Computed values

compound & symmetry & system & theory & remark & result \\
\hline
L11 CuPt & R-3m & (10-10) single crystal, transport along [-12-10], fully diffuse surface scattering (p = 0) & r²SCAN + a Boltzmann size-effect model & not checked against measurements; its bulk resistivity comes from a calculation that missed its lab check & 295 K resistivity of a 5 nm-thick film 7.52 μΩ-cm; 295 K resistivity of a 10 nm-thick film 5.55 μΩ-cm; 295 K resistivity of a 20 nm-thick film 4.35 μΩ-cm \\
Rh2Si & Pnma & (100) top surface, current in that plane and perpendicular to [010], single crystal with fully diffuse surfaces & r²SCAN + a Boltzmann size-effect model & not checked against measurements; its bulk resistivity comes from a calculation that missed its lab check & 295 K resistivity of a 5 nm-thick film 51.9 μΩ-cm; 295 K resistivity of a 10 nm-thick film 46.8 μΩ-cm; 295 K resistivity of a 20 nm-thick film 44.4 μΩ-cm \\
Pd5AgP & P4/mmm & averaged over orientations, single crystal with fully diffuse surfaces & r²SCAN+SOC + a Boltzmann size-effect model & not checked against measurements; its bulk resistivity comes from a calculation that missed its lab check & 295 K resistivity of a 5 nm-thick film 22.5 μΩ-cm; 295 K resistivity of a 10 nm-thick film 16.5 μΩ-cm; 295 K resistivity of a 20 nm-thick film 13.2 μΩ-cm; 295 K resistivity of a 50 nm-thick film 11.2 μΩ-cm \\
D022 TaAl$_3$ & - & J ∥ [010] on (100), single crystal, diffuse surfaces with p = 0, Strukturbericht D0_22 & r²SCAN + a Boltzmann size-effect model & not checked against measurements; its bulk resistivity comes from a calculation that missed its lab check & 295 K resistivity of a 5 nm-thick film 92.1 μΩ-cm; 295 K resistivity of a 10 nm-thick film 61.5 μΩ-cm; 295 K resistivity of a 20 nm-thick film 43.7 μΩ-cm \\
PbHf$_2$C MAX phase & - & monocrystalline with (11-20) top facet, current flow in the plane of that facet and normal to [1-100], zero surface specularity & r²SCAN + a Boltzmann size-effect model & not checked against measurements; its bulk resistivity comes from a calculation that missed its lab check & 295 K resistivity of a 5 nm-thick film 93.0 μΩ-cm; 295 K resistivity of a 10 nm-thick film 72.8 μΩ-cm; 295 K resistivity of a 20 nm-thick film 62.2 μΩ-cm \\
tetragonal Cu$_2$SrSi$_2$ & I4/mmm & orientation-averaged, single crystal, diffuse surface scattering (p = 0) & r²SCAN+SOC + a Boltzmann size-effect model & not checked against measurements; its bulk resistivity comes from a calculation that missed its lab check & 295 K resistivity of a 5 nm-thick film 22.0 μΩ-cm; 295 K resistivity of a 10 nm-thick film 16.3 μΩ-cm; 295 K resistivity of a 20 nm-thick film 13.2 μΩ-cm; 295 K resistivity of a 50 nm-thick film 11.4 μΩ-cm \\
Ag & Fm-3m & (111) top surface, current along [10-1], single crystal with fully diffuse surfaces & r²SCAN + a Boltzmann size-effect model & - & 295 K resistivity of a 5 nm-thick film 7.60 μΩ-cm; 295 K resistivity of a 10 nm-thick film 4.92 μΩ-cm; 295 K resistivity of a 20 nm-thick film 3.44 μΩ-cm \\
CsCl-type ZnAg & - & monocrystalline with (110) top facet, current flow in the plane of that facet and normal to [001], zero surface specularity & r²SCAN + a Boltzmann size-effect model & not checked against measurements; its bulk resistivity comes from a calculation that missed its lab check & 295 K resistivity of a 5 nm-thick film 11.9 μΩ-cm; 295 K resistivity of a 10 nm-thick film 8.94 μΩ-cm; 295 K resistivity of a 20 nm-thick film 7.19 μΩ-cm \\
trigonal Ta$_2$N & P-3m1 & orientation-averaged, single crystal, diffuse surface scattering (p = 0) & r²SCAN + a Boltzmann size-effect model & not checked against measurements; its bulk resistivity comes from a calculation that missed its lab check & 295 K resistivity of a 5 nm-thick film 29.1 μΩ-cm; 295 K resistivity of a 10 nm-thick film 23.9 μΩ-cm; 295 K resistivity of a 20 nm-thick film 21.4 μΩ-cm; 295 K resistivity of a 50 nm-thick film 19.9 μΩ-cm \\
L12 Rh$_3$Nb & - & (111) single crystal, transport along [10-1], fully diffuse surface scattering (p = 0) & r²SCAN + a Boltzmann size-effect model & not checked against measurements; its bulk resistivity comes from a calculation that missed its lab check & 295 K resistivity of a 5 nm-thick film 18.0 μΩ-cm; 295 K resistivity of a 10 nm-thick film 13.5 μΩ-cm; 295 K resistivity of a 20 nm-thick film 11.0 μΩ-cm \\
full-Heusler Ga$_2$RhLi & - & monocrystalline with (110) top facet, current flow in the plane of that facet and normal to [1-10], zero surface specularity & r²SCAN + a Boltzmann size-effect model & not checked against measurements; its bulk resistivity comes from a calculation that missed its lab check & 295 K resistivity of a 5 nm-thick film 24.1 μΩ-cm; 295 K resistivity of a 10 nm-thick film 20.4 μΩ-cm; 295 K resistivity of a 20 nm-thick film 18.4 μΩ-cm \\
NiAs-type CuSn & P63/mmc & (0001) top surface, current along [11-20], single crystal with fully diffuse surfaces & r²SCAN + a Boltzmann size-effect model & not checked against measurements; its bulk resistivity comes from a calculation that missed its lab check & 295 K resistivity of a 5 nm-thick film 16.1 μΩ-cm; 295 K resistivity of a 10 nm-thick film 10.9 μΩ-cm; 295 K resistivity of a 20 nm-thick film 8.04 μΩ-cm \\
WRh3 & P63/mmc & averaged over orientations, single crystal with fully diffuse surfaces & PBEsol + a Boltzmann size-effect model & not checked against measurements; its bulk resistivity comes from a calculation that missed its lab check & 295 K resistivity of a 5 nm-thick film 30.6 μΩ-cm; 295 K resistivity of a 10 nm-thick film 24.9 μΩ-cm; 295 K resistivity of a 20 nm-thick film 21.9 μΩ-cm; 295 K resistivity of a 50 nm-thick film 20.1 μΩ-cm \\
AlWB MAB phase & - & (101) single crystal, transport along [10-1], fully diffuse surface scattering (p = 0) & r²SCAN + a Boltzmann size-effect model & not checked against measurements; its bulk resistivity comes from a calculation that missed its lab check & 295 K resistivity of a 5 nm-thick film 32.5 μΩ-cm; 295 K resistivity of a 10 nm-thick film 24.8 μΩ-cm; 295 K resistivity of a 20 nm-thick film 20.4 μΩ-cm \\
orthorhombic NiMgGe & Pnma & (101) single crystal, transport along [010], fully diffuse surface scattering (p = 0) & r²SCAN + a Boltzmann size-effect model & not checked against measurements; its bulk resistivity comes from a calculation that missed its lab check & 295 K resistivity of a 5 nm-thick film 21.6 μΩ-cm; 295 K resistivity of a 10 nm-thick film 17.2 μΩ-cm; 295 K resistivity of a 20 nm-thick film 14.8 μΩ-cm \\
tetragonal Be$_2$Nb$_3$ & P4/mbm & orientation-averaged, single crystal, diffuse surface scattering (p = 0) & r²SCAN+SOC + a Boltzmann size-effect model & not checked against measurements; its bulk resistivity comes from a calculation that missed its lab check & 295 K resistivity of a 5 nm-thick film 52.6 μΩ-cm; 295 K resistivity of a 10 nm-thick film 47.6 μΩ-cm; 295 K resistivity of a 20 nm-thick film 45.2 μΩ-cm; 295 K resistivity of a 50 nm-thick film 43.9 μΩ-cm \\
B19 PtMo & - & (111) single crystal, transport along [1-10], fully diffuse surface scattering (p = 0) & r²SCAN + a Boltzmann size-effect model & not checked against measurements; its bulk resistivity comes from a calculation that missed its lab check & 295 K resistivity of a 5 nm-thick film 26.1 μΩ-cm; 295 K resistivity of a 10 nm-thick film 20.6 μΩ-cm; 295 K resistivity of a 20 nm-thick film 17.8 μΩ-cm \\
bcc Mg & - & orientation-averaged, single crystal, diffuse surface scattering (p = 0) & r²SCAN + a Boltzmann size-effect model & the phonons aren't converged; the lattice has imaginary phonons at 295 K in one or more functionals & 295 K resistivity of a 5 nm-thick film 14.5 μΩ-cm; 295 K resistivity of a 10 nm-thick film 10.5 μΩ-cm; 295 K resistivity of a 20 nm-thick film 8.30 μΩ-cm; 295 K resistivity of a 50 nm-thick film 6.92 μΩ-cm \\
CsCl-type RuSc & - & (111) single crystal, transport along [10-1], fully diffuse surface scattering (p = 0) & r²SCAN + a Boltzmann size-effect model & not checked against measurements; its bulk resistivity comes from a calculation that missed its lab check & 295 K resistivity of a 5 nm-thick film 15.8 μΩ-cm; 295 K resistivity of a 10 nm-thick film 11.3 μΩ-cm; 295 K resistivity of a 20 nm-thick film 8.86 μΩ-cm \\
orthorhombic Au$_3$Zr & Pmmn & (010) top surface, current along [100], single crystal, fully diffuse surfaces, setting with a < b & r²SCAN + a Boltzmann size-effect model & not checked against measurements; its bulk resistivity comes from a calculation that missed its lab check & 295 K resistivity of a 5 nm-thick film 62.1 μΩ-cm; 295 K resistivity of a 10 nm-thick film 46.1 μΩ-cm; 295 K resistivity of a 20 nm-thick film 38.5 μΩ-cm \\
Ni2Si & Pnma & (111) top surface, current in that plane and perpendicular to [1-10], single crystal with fully diffuse surfaces & r²SCAN + a Boltzmann size-effect model & not checked against measurements; its bulk resistivity comes from a calculation that missed its lab check & 295 K resistivity of a 5 nm-thick film 32.6 μΩ-cm; 295 K resistivity of a 10 nm-thick film 26.2 μΩ-cm; 295 K resistivity of a 20 nm-thick film 22.9 μΩ-cm \\
cubic Rh$_2$As & Fm-3m & orientation-averaged, single crystal, diffuse surface scattering (p = 0) & PBEsol + a Boltzmann size-effect model & not checked against measurements; its bulk resistivity comes from a calculation that missed its lab check & 295 K resistivity of a 5 nm-thick film 13.0 μΩ-cm; 295 K resistivity of a 10 nm-thick film 8.98 μΩ-cm; 295 K resistivity of a 20 nm-thick film 6.71 μΩ-cm; 295 K resistivity of a 50 nm-thick film 5.24 μΩ-cm \\
D022-TiGa3 & I4/mmm & (100) top surface, current in that plane and perpendicular to [010], single crystal with fully diffuse surfaces & r²SCAN + a Boltzmann size-effect model & not checked against measurements; its bulk resistivity comes from a calculation that missed its lab check & 295 K resistivity of a 5 nm-thick film 25.4 μΩ-cm; 295 K resistivity of a 10 nm-thick film 19.3 μΩ-cm; 295 K resistivity of a 20 nm-thick film 16.0 μΩ-cm \\
D019 YAl$_3$ & P6$_3$/mmc & orientation-averaged, single crystal, diffuse surface scattering (p = 0) & PBEsol + a Boltzmann size-effect model & not checked against measurements; its bulk resistivity comes from a calculation that missed its lab check & 295 K resistivity of a 5 nm-thick film 38.5 μΩ-cm; 295 K resistivity of a 10 nm-thick film 29.4 μΩ-cm; 295 K resistivity of a 20 nm-thick film 24.4 μΩ-cm; 295 K resistivity of a 50 nm-thick film 21.5 μΩ-cm \\
hexagonal Ir$_3$LuB$_2$ & P6/mmm & monocrystalline with (10-10) top facet, current flow in the plane of that facet and normal to [0001], zero surface specularity & RPBE + a Boltzmann size-effect model & not checked against measurements; its bulk resistivity comes from a calculation that missed its lab check; the phonons aren't converged; the lattice has imaginary phonons at 295 K in one or more functionals & 295 K resistivity of a 5 nm-thick film 147 μΩ-cm; 295 K resistivity of a 10 nm-thick film 131 μΩ-cm; 295 K resistivity of a 20 nm-thick film 123 μΩ-cm \\
rock-salt ZrN & Fm-3m & averaged over orientations, single crystal with fully diffuse surfaces & RPBE + a Boltzmann size-effect model & not checked against measurements; its bulk resistivity comes from a calculation that missed its lab check; the phonons aren't converged & 295 K resistivity of a 5 nm-thick film 20.5 μΩ-cm; 295 K resistivity of a 10 nm-thick film 17.0 μΩ-cm; 295 K resistivity of a 20 nm-thick film 15.4 μΩ-cm; 295 K resistivity of a 50 nm-thick film 14.4 μΩ-cm \\
YAu2Si2 & I4/mmm & (001) top surface, current along [100], single crystal with fully diffuse surfaces & r²SCAN + a Boltzmann size-effect model & not checked against measurements; its bulk resistivity comes from a calculation that missed its lab check & 295 K resistivity of a 5 nm-thick film 29.5 μΩ-cm; 295 K resistivity of a 10 nm-thick film 24.5 μΩ-cm; 295 K resistivity of a 20 nm-thick film 21.6 μΩ-cm \\
cubic GaRhLi$_2$ & F-43m & orientation-averaged, single crystal, diffuse surface scattering (p = 0) & r²SCAN+SOC + a Boltzmann size-effect model & not checked against measurements; its bulk resistivity comes from a calculation that missed its lab check & 295 K resistivity of a 5 nm-thick film 17.2 μΩ-cm; 295 K resistivity of a 10 nm-thick film 12.8 μΩ-cm; 295 K resistivity of a 20 nm-thick film 10.5 μΩ-cm; 295 K resistivity of a 50 nm-thick film 9.13 μΩ-cm \\
B19 IrW & - & orientation-averaged, single crystal, diffuse surface scattering (p = 0) & PBEsol + a Boltzmann size-effect model & not checked against measurements; its bulk resistivity comes from a calculation that missed its lab check & 295 K resistivity of a 5 nm-thick film 17.9 μΩ-cm; 295 K resistivity of a 10 nm-thick film 14.0 μΩ-cm; 295 K resistivity of a 20 nm-thick film 12.0 μΩ-cm; 295 K resistivity of a 50 nm-thick film 10.8 μΩ-cm \\
Mo3B2 & P4/mbm & (100) top surface, current in that plane and perpendicular to [001], single crystal with fully diffuse surfaces & r²SCAN + a Boltzmann size-effect model & not checked against measurements; its bulk resistivity comes from a calculation that missed its lab check & 295 K resistivity of a 5 nm-thick film 27.5 μΩ-cm; 295 K resistivity of a 10 nm-thick film 23.1 μΩ-cm; 295 K resistivity of a 20 nm-thick film 20.9 μΩ-cm \\
tetragonal Ag$_2$SrSi$_2$ & I4/mmm & monocrystalline with (101) top facet, current flow in the plane of that facet and normal to [010], zero surface specularity & r²SCAN + a Boltzmann size-effect model & not checked against measurements; its bulk resistivity comes from a calculation that missed its lab check & 295 K resistivity of a 5 nm-thick film 18.8 μΩ-cm; 295 K resistivity of a 10 nm-thick film 13.8 μΩ-cm; 295 K resistivity of a 20 nm-thick film 11.0 μΩ-cm \\